| crystal | symmetry | case | functional | remark | result |
|---|---|---|---|---|---|
| low-density non-crystalline InGaZnO4 (mass density 5.24 g/cm³) | - | 24 In atoms, defect-free, melt-quenched sample 1 | r2SCAN with semicore states | such values missed their lab check, which had only other elements; a learned potential made the glass | mean size of the quadrupole coupling C_Q of ¹¹⁵In (over all) 249 MHz; mean size of the quadrupole coupling C_Q of ¹¹⁵In (over the 18 bonded to 5 O) 264 MHz; mean size of the quadrupole coupling C_Q of ¹¹⁵In (over the 4 bonded to 6 O) 173 MHz |
| reaction Ti(N(CH3)2)(NH)* → Ti(N(CH3)2)* + NH* on N/Ti-terminated TiN(100) | - | - | optB88-vdW//rev-vdW-DF2 | this method puts whole depositions too far uphill | reaction energy (each species adsorbed separately) 2.37 eV |
| Nb | No. 229 | isolated [110] wire in vacuum, 0.45 nm in diameter,, longitudinal transport at 300 K, 4 atoms per period | PBEsol on rescaled r2SCAN geometries | not checked against measurements; the k-mesh may miscount a channel; run without spin, though it may be magnetic | ballistic conductance 5.78 G₀; ballistic conductance per cross-sectional area 2.93 ×10¹⁵ S/m²; ratio to the bulk's ballistic conductance per area 1.53; ratio to the bulk's conductivity (at the same constant relaxation time) 1.31 |
| gas-phase reaction IrCp(CO)(PF3) → IrCp(PF3) + CO | - | - | PBE0-D3(BJ) | - | Ir-C distance to the leaving ligand in the reactant 1.841 Å; total Wiberg-Mayer bond order to the leaving ligand 1.15; relaxed force constant of the bond that breaks 449 N/m; Bader charge on the leaving ligand in the reactant -0.20 e; electronic dissociation energy to unrelaxed fragments 337 kJ/mol |
| VN | No. 187 | H at a vacancy trap on the N sublattice, 6 V and 8 N around the H atom, energy to form the vacancy counted, H2 gas as the H source, removed N placed in a pure N reservoir | PBEsol on rescaled r2SCAN geometries | not checked against measurements | solution energy (without zero-point energy) 3.75 eV; solution energy (with zero-point energy from r2SCAN) 3.79 eV |
| Rh(CH2CHCH)(CO)2(ads) → Rh(CO)2(ads) + CH2CHCH(ads) on mixed-terminated (Al/Rh) RhAl(110) | - | - | RPBE//rev-vdW-DF2 | this method puts whole depositions too far uphill | reaction energy (each species adsorbed separately) 0.25 eV |
| an interstitial N2 molecule in amorphous Ga-Zn oxide (Ga:Zn = 5:1) | - | at a site beside a void where it rests at charge 0 as an N2 molecule, with N bonded to no metal, and N bonded to Zn at 2.44 Å, Fermi level at the conduction band minimum, against N2 gas | hybrid DFT (HSE06) | a learned potential made the glass; not checked against measurements; without dispersion; one site in one model | formation energy (charge 0) 2.05 eV |
| CH3C(CH2)CH3* → CH3C(CH)CH3* + H* on Ru(0001) | - | - | harmonic transition-state theory on r2SCAN+rVV10//rev-vdW-DF2 | the same calculation in rev-vdW-DF2 missed its lab check on barriers | log10 of the forward rate constant in s⁻¹ (200 °C) 11.6; log10 of the forward rate constant in s⁻¹ (300 °C) 11.9; log10 of the forward rate constant in s⁻¹ (400 °C) 12.1; log10 of the backward rate constant in s⁻¹ (300 °C, per site at unit coverages) 7.4; log10 of the reaction probability per collision from the gas (300 °C) 0.0 |
| AlMe3 adsorbed on hydroxylated monoclinic HfO2(001), with 7.6 bridging OH per nm² | - | associative (non-dissociative) adsorption at 0.95 nm⁻² | r2SCAN+rVV10 | - | deformation energy of the surface 0.52 eV; deformation energy of the adsorbate 0.72 eV; interaction energy of the deformed adsorbate and surface -3.05 eV; nonlocal dispersion term of the adsorption energy -0.44 eV |
| solid Ag(C8H23Si3)(C11H20N2) (C8H23Si3 has SMILES CC[Si-]([Si](C)(C)C)[Si](C)(C)C, C11H20N2 has SMILES CC(C)(C)n1[c-][n+](C(C)(C)C)cc1) | - | 2 formula units per primitive cell of the P-1 molecular crystal | r2SCAN+rVV10//rev-vdW-DF2 | the same calculation in rev-vdW-DF2 missed its lab check on differences between like compounds | static sublimation energy (no vibrations) 157.1 kJ/mol; sublimation enthalpy at 298 K 153.3 kJ/mol |
| the reactant complex of the gas-phase reaction Hf(CH3)2Cp2 + Si(O)(OSiH3)2 → Hf(OSi(CH3)(OSiH3)2)(CH3)Cp2 | - | singlet; second reactant: a molecular model of a silanone, which is an Si=O; surface modeled: silica | ωB97X-D3(BJ) | - | Hf-C distance (bond that the reaction breaks) 2.46 Å; Hf-C Mayer bond order (bond that the reaction breaks) 0.63; Hf-O distance (bond that the reaction forms) 4.42 Å; Hf-O Mayer bond order (bond that the reaction forms) 0.02; Si-C distance (bond that the reaction forms) 1.94 Å; Si-C Mayer bond order (bond that the reaction forms) 0.83 |
| Mo cluster with 6 atoms on Ti(0001) | - | lowest-energy non-flat-lying structure | DFT (PBEsol) | the program warned about an electronic state; the slab's magnetism may be an artefact | shortest Mo-Mo distance within the cluster 2.30 Å; shortest distance to a surface Ti atom 2.38 Å; net Hirshfeld spin moment on the cluster 0.0 μB; adhesion energy against the free cluster frozen in this shape (positive if bound) 20.08 eV |
| CH2CHCHCHCCH adsorbed on Al-terminated θ-CuAl2(001) | - | - | rev-vdW-DF2 | - | zero-point energy change on adsorption 0.02 eV; net Bader charge on the adsorbate -3.15 e; work function change on adsorption (one adsorbate per 1.46 nm²) -0.19 eV; highest harmonic wavenumber of the adsorbate 3039 cm-1 |
| isolated system of one neutral neon atom and one neutral cesium atom | - | lowest state found, E(AB) − E(A) − E(B) | scalar-relativistic Hartree-Fock | not checked against measurements | interaction energy (2 Å apart) 3.232 eV; interaction energy (2.2 Å apart) 1.639 eV; interaction energy (2.4 Å apart) 0.837 eV; interaction energy (2.6 Å apart) 0.443 eV; interaction energy (2.8 Å apart) 0.250 eV; interaction energy (3 Å apart) 0.156 eV |
| ring-opening reaction of cyclo[CCCHCHCHCH]* to adsorbed CCHCHCHCHC over Rh(111) | - | - | rev-vdW-DF2 | the barrier may be too low, as DFT didn't follow the whole path | C-C distance in the transition state (breaking bond) 1.95 Å; magnitude of the transition state's imaginary frequency (rigid slab) 89 cm-1; net Bader charge on the adsorbate in the transition state -0.42 e; zero-point correction to the forward barrier -0.09 eV |
| CH2OH adsorbed on Ni/Si-terminated NiSi(010) (axes b < a < c) | - | - | RPBE//rev-vdW-DF2 | the same calculation in rev-vdW-DF2 missed its lab check | formation energy (against CH4(g), H2O(g) and H2(g)) 1.17 eV |